Computed values

Formula	Space group	Theory	Absorption cross section per unit volume of a small sphere in water from 400 to 700 nm [μm²/μm³]	Absorption cross section per unit volume of a small sphere in water from 700 to 1350 nm [μm²/μm³]
rhombohedral intermetallic Sc5In2	R-3m	r²SCAN	18	5.8
tetragonal silver tin telluride Ag4SnTe5	I4/m	r2SCAN+rVV10	21	8.0